When the surface step Al(CH3)2ClI* → Al(CH3)ClI* + CH3* on aluminum/copper-terminated θ-CuAl2(101) is calculated with optB88-vdW//rev-vdW-DF2 (remark: this method puts whole depositions too far uphill), the reaction energy with each species adsorbed separately is -0.31 eV.
We ran r2SCAN with semicore states on an O atom (bonded to 3 Ga at 1.84 to 1.95 Å) in Ga2O3 (amorphous) (defect-free, quenched sample 6) (remark: such values missed their lab check; a learned potential made the glass) and found that its C_Q(¹⁷O) is 4.92 MHz.
When an Al atom (bonded to 3 O at 1.71 to 1.86 Å and 1 S at 2.23 Å; bonded to the added S; 2.1 Å into the amorphous Al2O3 from the interface) at S on O's site (charge 0; 1.0 Å into the amorphous Al2O3 from the interface) in a stack of amorphous Al2O3/monolayer MoS2 stack is calculated with HSE06 ΔSCF on HSE06+D3(BJ) geometries (remark: atoms' shifts narrowly missed their lab check; one small model of the interface; the frozen core made Al's shifts 12% off in test molecules), the Al 2p CLS vs. the same atom with the defect absent is -0.29 eV.
When the vapor-phase oxidative addition (OA) step RhCl(PF3) + CH3OH → RhH(CH3O)Cl(PF3) is calculated with CCSD(T)//ωB97X-D3(BJ) (remark: the same calculation in ωB97M-V missed its lab check on transition metals' reaction enthalpies), the reaction enthalpy ΔH_r (298 K) is -58.2 kJ mol⁻¹.
When Cl on O's site next to Si on Al's site in alpha-Al2O3 (R-3c) (charge -1, spin 1/2, about C1 symmetry, nucleus: O with 3 Al at 1.83 to 1.94 Å and 1 Si at 1.84 Å, 1.84 Å from the atom with the most spin) is calculated with HSE06 hybrid DFT, the ¹⁷O isotropic hyperfine coupling constant is -54.3 MHz, the A_dip(¹⁷O) (A∥ = A_iso + 2A_dip) is -9.43 MHz, the oxygen-17 quadrupole coupling constant (QCC) is -1.82 MHz, the asymmetry parameter of the electric-field-gradient (EFG) tensor is 0.61, the integrated spin magnetization in the atom's Voronoi volume is 0.065 electrons and the s-projected spin magnetization within the atom's PAW sphere is 0.006 electrons.
We ran rev-vdW-DF2 on the band of the bend of OH bonded to Si (mixed with the Si-O stretch of OH bonded to Si; one mode per cell) at the reacting site before the step O-H* + O-Hf(NEtMe)3* → (O)2Hf(NEtMe)2* + HNEtMe (earlier: Hf(NEtMe)4 binds at O-H and loses NEtMe as HNEtMe) on a-SiO2 surface at a coverage of 4.1 OH/nm² (1.5 nm² cell) (remark: not checked against measurements; one small patch, and a learned potential made the glass) and found that its infrared intensity per cell for polarization perpendicular to the surface is 1.1 km/mol.
We ran r2SCAN on HSE06 geometries on S on C's site next to a vacancy of Si in 4H-SiC (P63mc) (4H polytype, charge +1, spin 3/2, on the hexagonal site of Si and the quasi-cubic site of C, about Cs symmetry, nucleus: S with 3 Si at 2.19 to 2.20 Å, part of the defect, 3.01 Å from the atom with the most spin) (remark: a state with opposed spins is lower; the ground state is unsure) and found that its ³³S nuclear quadrupole coupling constant is 7.20 MHz and its integrated spin magnetization in the atom's Voronoi volume is 0.101 electrons.
When an In atom (with a share of the trapped electrons; neighbours O at 2.19, 2.20, 2.21, 2.26 and 2.28 Å; nearest metal Zn at 2.82 Å; 6.67 Å from the defect) at interstitial H (charge -1; as a hydroxyl; nearest metals Zn at 2.7 Å, In at 2.7 Å, Zn at 2.8 Å, Zn at 3.1 Å and Zn at 3.1 Å) in amorphous indium-zinc oxide (1:2 In:Zn) is calculated with r2SCAN ΔSCF (remark: not checked against measurements; a learned potential made the glass; it may ionize in a larger cell; metals trap two of the electrons, and in HSE06 such forms are almost never as stable as charge +1; includes a lasting rearrangement of the glass; without the cell's charged background, about 0.2 eV higher per unit of positive charge), the In 3d XPS binding energy shift vs. the mean over In atoms in the defect-free film is -0.33 eV.
We ran r2SCAN+rVV10 on the band of the O-H stretch of hydrogen-bonded OH bonded to Ga and In (the lower in wavenumber of 2 such; one mode per cell) at the reacting site before the step O-H* + O-WF5* → (O)2WF4* + HF (earlier: WF6 binds at O-H and loses F as HF) on a-InGaZnO4 surface at a coverage of 6.9 OH/nm² (1.2 nm² cell) (remark: such values missed their lab check in r2SCAN+rVV10; one small patch, and a learned potential made the glass; rough for a hydrogen-bonded group) and found that its band position with Morse anharmonic correction is 2984 cm-1.
When Co on the Ni site at the (011) twin boundary in MnP-type NiSi (1.51 solute atoms per nm²) is calculated with r2SCAN + Landauer transport (remark: this method missed its lab check on pure metals' clean boundaries; the solute hardly binds there; the solute's site lies off the boundary plane; may not be converged), the solute-induced increase in specific grain boundary resistance is 0.4 fΩ m², the AR is 2.24 fΩ m², the average probability of electron reflection is 55.8 % and the G/A (Landauer) is 0.2488 ×10¹⁵ S/m².
We ran DD-PBE0 on HSE06 geometries on the Ga–N complex (Ga_{As}–N_{As}) in GaAs (charge +1, spin 1/2, about C1 symmetry, nucleus: Ga with 3 Ga at 2.46 to 2.56 Å, part of the defect and with the most spin) and found that its integrated spin magnetization in the atom's Voronoi volume is 0.227 electrons.
When a random distribution of Ar on the Ta sublattice of Ta (Im-3m) (3.0 per 100 lattice sites) is calculated with DFT (PBEsol) (remark: many defects may have changed form on relaxing), the mass density is 16.6 g/cm3 and the (V − V_perfect)/V_perfect at equal number of lattice sites (uncertainty ≥ 0.5 pp) is 0.7 %.